Computed values

DFT-HSE06 run on monoclinic hafnium dioxide, tantalum-magnesium pair (TaHf–MgHf), energetically preferred configuration in each charge state (remark: the pair may not be bound; the supercell may bias an open shell's anisotropy; not checked against measurements) finished: ΔE_form at ε_vol = -1.5% (hydrostatic), q = -3, EF at VBM = 104 meV, ΔE_form at ε_vol = +1.5% (hydrostatic), q = -3, EF at VBM = -53 meV, formation enthalpy change of the defect in charge state -3 with -2% equibiaxial strain in the (001) plane, Fermi energy at the valence-band edge = 218 meV, formation enthalpy change of the defect in charge state -3 with +2% equibiaxial strain in the (001) plane, Fermi energy at the valence-band edge = -203 meV, strain-induced shift in formation energy for charge state q = -3 with EF at the valence band maximum, uniaxial stress along [100], ε = -1% = 138 meV, strain-induced shift in formation energy for charge state q = -3 with EF at the valence band maximum, uniaxial stress along [100], ε = +1% = -135 meV
DFT-HSE06 run on corundum (aluminium oxide), hafnium-chlorine pair (HfAl–ClO), energetically preferred configuration in each charge state (remark: the supercell may bias an open shell's anisotropy; not checked against measurements) finished: ΔE_form at ε_vol = -1.5% (hydrostatic), q = +1, EF at VBM = 537 meV, ΔE_form at ε_vol = +1.5% (hydrostatic), q = +1, EF at VBM = -523 meV, formation enthalpy change of the defect in charge state +1 with -2% equibiaxial strain in the (001) plane, Fermi energy at the valence-band edge = 1284 meV, formation enthalpy change of the defect in charge state +1 with +2% equibiaxial strain in the (001) plane, Fermi energy at the valence-band edge = -1032 meV, change in defect formation energy at -1% strain under uniaxial stress along [100] for charge state +1, most favorable orientation, Fermi level at the VBM = 201 meV, change in defect formation energy at +1% strain under uniaxial stress along [100] for charge state +1, most favorable orientation, Fermi level at the VBM = -210 meV
DFT-HSE06 run on 4H-carborundum, hydrogen-titanium pair (H_i–Ti_Si), energetically preferred configuration in each charge state (remark: not checked against measurements) finished: ΔE_form at ε_vol = -1.5% (hydrostatic), q = +1, EF at VBM = 202 meV, ΔE_form at ε_vol = +1.5% (hydrostatic), q = +1, EF at VBM = -202 meV, formation enthalpy change of the defect in charge state +1 with -2% equibiaxial strain in the (001) plane, Fermi energy at the valence-band edge = 706 meV, formation enthalpy change of the defect in charge state +1 with +2% equibiaxial strain in the (001) plane, Fermi energy at the valence-band edge = -483 meV, change in defect formation energy at -1% strain under uniaxial stress along [100] for charge state +1, most favorable orientation, Fermi level at the VBM = 184 meV, change in defect formation energy at +1% strain under uniaxial stress along [100] for charge state +1, most favorable orientation, Fermi level at the VBM = -87 meV
DFT-HSE06 run on carbon (space group Fd-3m), sulfur-boron pair (SC–BC), energetically preferred configuration in each charge state finished: ΔE_form at ε_vol = -1.5% (hydrostatic), q = -1, EF at VBM = 449 meV, ΔE_form at ε_vol = +1.5% (hydrostatic), q = -1, EF at VBM = -442 meV, change in defect formation energy at -2% biaxial strain in the (001) plane, most favorable orientation, charge state -1, Fermi level at the VBM = 607 meV, change in defect formation energy at +2% biaxial strain in the (001) plane, most favorable orientation, charge state -1, Fermi level at the VBM = -1863 meV, change in defect formation energy at -1% strain under uniaxial stress along [110] for charge state -1, most favorable orientation, Fermi level at the VBM = 95 meV, change in defect formation energy at +1% strain under uniaxial stress along [110] for charge state -1, most favorable orientation, Fermi level at the VBM = -720 meV
DFT-HSE06 run on aluminium nitride, carbon-beryllium pair (CN–BeAl), energetically preferred configuration in each charge state (remark: a doubtful electronic state; not checked against measurements) finished: change in defect formation energy at -1.5% volumetric strain under hydrostatic deformation, charge state 0 = 17 meV, change in defect formation energy at +1.5% volumetric strain under hydrostatic deformation, charge state 0 = -23 meV, E_form(ε_biax = -2%) − E_form(ε_biax = 0), (001) plane, q = 0 = 61 meV, E_form(ε_biax = +2%) − E_form(ε_biax = 0), (001) plane, q = 0 = -80 meV, formation enthalpy change of the defect in charge state 0 with uniaxial loading along [100] to -1% strain, preferred orientation = 2 meV, formation enthalpy change of the defect in charge state 0 with uniaxial loading along [100] to +1% strain, preferred orientation = -22 meV
DFT-HSE06 run on monoclinic zirconium oxide (space group P21/c), yttrium-chlorine pair (YZr–ClO), energetically preferred configuration in each charge state (remark: the supercell may bias an open shell's anisotropy; unreliable, as a carrier is only weakly bound; not checked against measurements) finished: ΔE_form at ε_vol = -1.5% (hydrostatic), q = -1, EF at VBM = 211 meV, ΔE_form at ε_vol = +1.5% (hydrostatic), q = -1, EF at VBM = -228 meV, formation enthalpy change of the defect in charge state -1 with -2% equibiaxial strain in the (001) plane, Fermi energy at the valence-band edge = 884 meV, formation enthalpy change of the defect in charge state -1 with +2% equibiaxial strain in the (001) plane, Fermi energy at the valence-band edge = -727 meV, strain-induced shift in formation energy for charge state q = -1 with EF at the valence band maximum, uniaxial stress along [100], ε = -1% = 84 meV, strain-induced shift in formation energy for charge state q = -1 with EF at the valence band maximum, uniaxial stress along [100], ε = +1% = -93 meV